compound, case, theory, remark, initial-state Zn 1s binding-energy shift (relative to its element's mean in the defect-free film) [eV], initial-state Zn 1s binding-energy shift (relative to the same atom without the defect) [eV]
a-InGaZnO4 at a low density of 5.24 g/cm³, "Zn atom (bonded to 4 O and 1 H; to 4 O without the defect; 1.77 Å from the defect) at an O vacancy with one H 2.6 Å away (charge -1; as H on metal; the missing O was bonded to 2 In and 2 Zn; the metals nearest to the vacant site are In at 1.6 Å, In at 2.0 Å, Zn at 2.2 Å, Zn at 2.3 Å and Ga at 3.4 Å)", r2SCAN, "not checked against measurements; a learned potential made the glass; metals trap two of the electrons, and in HSE06 such forms are almost never as stable as charge +1; without the cell's charged background, about 0.2 eV higher per unit of positive charge; with the core hole its sign may differ", 0.59, 0.45
amorphous indium gallium zinc oxide with an atomic ratio of In:Ga:Zn = 1:3:6, "Zn atom (bonded to 4 O; to 5 O without the defect; 2.36 Å from the defect) at an O vacancy (charge 0; the missing O was bonded to 1 Ga and 3 Zn; nearest metals Ga at 1.6 Å, Zn at 1.6 Å, Zn at 2.1 Å, Zn at 2.4 Å and Ga at 3.4 Å)", r2SCAN, not checked against measurements; a learned potential made the glass; with the core hole its sign may differ, 0.07, 0.46
a-GaZnO (Ga:Zn = 1:5), "Zn atom (bonded to 4 O; 3.73 Å from the defect) at interstitial H (charge -1; as a hydroxyl; nearest metals Ga at 2.4 Å, Zn at 2.6 Å, Zn at 2.7 Å, Zn at 2.8 Å and Zn at 2.8 Å)", r2SCAN, "not checked against measurements; a learned potential made the glass; metals trap two of the electrons, and in HSE06 such forms are almost never as stable as charge +1; includes a lasting rearrangement of the glass; without the cell's charged background, about 0.2 eV higher per unit of positive charge; with the core hole its sign may differ", 0.21, 0.02
amorphous indium gallium zinc oxide with an atomic ratio of In:Ga:Zn = 4:1:1, "Zn atom (bonded to 5 O; to 4 O without the defect; 3.95 Å from the defect) at an O vacancy holding one H (charge +1; as H on metal; the missing O was bonded to 2 In, 1 Ga and 1 Zn; nearest metals Ga at 1.9 Å, In at 2.3 Å, Zn at 2.5 Å, In at 2.7 Å and In at 3.9 Å)", r2SCAN, "not checked against measurements; a learned potential made the glass; without the cell's charged background, about 0.2 eV higher per unit of positive charge; with the core hole its sign may differ", 0.37, 0.08
a-InZnO (In:Zn = 2:1), "Zn atom (bonded to 4 O; 3.50 Å from the defect) at an O vacancy (charge 0; the missing O was bonded to 3 In; nearest metals In at 1.9 Å, In at 2.0 Å, In at 2.5 Å, Zn at 3.0 Å and Zn at 3.1 Å)", r2SCAN, not checked against measurements; a learned potential made the glass; with the core hole its sign may differ, 0.49, 0.14
amorphous indium gallium zinc oxide with an atomic ratio of In:Ga:Zn = 3:2:1, "Zn atom (bonded to 4 O; 2.10 Å from the defect) at an O vacancy (charge +2; the missing O was bonded to 1 In, 1 Ga and 1 Zn; nearest metals Ga at 2.1 Å, Zn at 2.1 Å, In at 2.2 Å, Ga at 3.1 Å and Ga at 3.3 Å)", r2SCAN, "not checked against measurements; a learned potential made the glass; without the cell's charged background, about 0.2 eV higher per unit of positive charge; with the core hole its sign may differ", 0.88, 0.57
amorphous indium gallium zinc oxide with an atomic ratio of In:Ga:Zn = 2:3:1, "Zn atom (bonded to 3 O; to 4 O without the defect; 1.77 Å from the defect) at an O vacancy (charge 0; the missing O was bonded to 2 Ga and 1 Zn; nearest metals Ga at 1.5 Å, Zn at 1.8 Å, In at 2.5 Å, Ga at 3.0 Å and Zn at 3.2 Å)", r2SCAN, not checked against measurements; a learned potential made the glass; with the core hole its sign may differ, 0.35, 0.34
a-InZnO (In:Zn = 1:5), "Zn atom (bonded to 4 O; 3.78 Å from the defect) at interstitial H (charge -1; as H on metal; nearest metals Zn at 1.7 Å, Zn at 1.8 Å, Zn at 2.2 Å, Zn at 2.7 Å and Zn at 2.7 Å)", r2SCAN, "not checked against measurements; a learned potential made the glass; usually not the lowest form at this charge; without the cell's charged background, about 0.2 eV higher per unit of positive charge; with the core hole its sign may differ", -0.33, -0.16